DFT results

crystal & system & functional & remark & result \\
\hline
hydrogen transfer to the surface (Si$_{3}$H$_{8}$* → SiH$_{3}$SiH$_{2}$SiH$_{2}$* + H*) on Si-terminated NbSi$_{2}$(10$\bar{1}$2) with an initial Si adatom density of 13.7 nm⁻² & 1.53 nm² cell & RPBE//rev-vdW-DF2 & the layer has a lower arrangement that the search missed & transition-state energy relative to the separately adsorbed products 1.70 eV; E$_{TS}$ relative to the gas-phase reactant 1.13 eV \\
hydrogen transfer to the surface (Si$_{2}$H$_{6}$* → SiH$_{3}$SiH$_{2}$* + H*) on Si-terminated TaSi$_{2}$(10$\bar{1}$2) with an initial Si adatom density of 11.8 nm⁻² & 1.53 nm² cell & RPBE//rev-vdW-DF2 & - & transition-state energy relative to the separately adsorbed products 2.03 eV; E$_{TS}$ relative to the gas-phase reactant 1.01 eV \\
reaction SiF$_{4}$* → SiF$_{3}$* + F* on Si-terminated MnP-type RhSi(011) (axes b < a < c) precovered with 15.2 Si per nm² & 1.58 nm² cell & RPBE//rev-vdW-DF2 & - & transition-state energy relative to the separately adsorbed products 1.74 eV; E$_{TS}$ relative to the gas-phase reactant 1.10 eV \\
the reaction HI* → H* + I* on Si-terminated tetragonal WSi2(112) precovered with 4.8 Cl per nm² & 1.24 nm² cell & optB88-vdW//rev-vdW-DF2 & the same calculation in rev-vdW-DF2 missed its lab check on clean surfaces' barriers; the surface itself rearranges; the layer rearranges into a higher form than its reference, and a lower one may exist & transition-state energy relative to the separately adsorbed products 1.35 eV \\
*N$_{2}$O → *NO + *N on Mo(110) predosed with chlorine to 8.9 atoms nm⁻² & 1.12 nm² cell & rev-vdW-DF2 & this method missed its lab check on clean surfaces' barriers; the layer rearranges into a higher form than its reference, and a lower one may exist & transition-state energy relative to the separately adsorbed products 2.01 eV; E$_{TS}$ relative to the gas-phase reactant -0.60 eV \\
dissociation of adsorbed HCOOH into adsorbed HCO and OH on Ru(10$\bar{1}$5) with 1.8 ethylcyclopentadienyl (EtCp) per nm² already adsorbed & 1.69 nm² cell & optB88-vdW//rev-vdW-DF2 & the same calculation in rev-vdW-DF2 missed its lab check on clean surfaces' barriers & transition-state energy relative to the separately adsorbed products 1.26 eV \\
reaction Si3H8* → SiH3SiH2* + SiH3* on Co/Si-terminated CoSi(100) precovered with 3.2 Me-amd per nm² & 1.56 nm² cell, Me-amd: N,N'-dimethylacetamidinate & rev-vdW-DF2 & this method missed its lab check on clean surfaces' barriers; the layer has a lower arrangement that the search missed; the barrier may be far too high, as the path may not begin at the reactant's lowest pose; the barrier may be too low, as DFT didn't follow the whole path & transition-state energy relative to the separately adsorbed products 2.40 eV; E$_{TS}$ relative to the gas-phase reactant 0.93 eV \\
SiH$_{2}$Cl$_{2}$* → SiHCl$_{2}$* + H* on NiSi$_{2}$(111), Si-terminated, 1.7 PF$_{3}$ nm⁻² precoverage & 1.15 nm² cell & RPBE//rev-vdW-DF2 & an adsorbed state may be short-lived & transition-state energy relative to the separately adsorbed products 1.39 eV \\